Simulation summary

| formula | symmetry | theory | remark | hole effective mass (harmonic mean over directions) [m₀] |
|---|---|---|---|---|
| ReTl$_2$Br$_6$ | C2/m | vdW-DF2 | not the ground state; doubtful | 1.975 |